Calculated properties

Compound & Symmetry & Theory & Bulk modulus [GPa] \\
\hline
In7GaAl2P6As4 & C2 & PET-OMAD-S (machine-learned potential) & 63 \\
Sc3CoGa3Sn2 & P-62m, no. 189 & PBEsol & 87 \\